Simulation summary

PBE run on Ge4STeSe2 [Pm, monoclinic] finished: m_e* = 0.23 m₀
rSCAN run on nichromite (NiCr2O4) finished: calculated band gap E_g = 0.00 eV; vs measured: optical gap = 1.8 eV (spinel, ceramic, 298 K, UV-Vis absorption)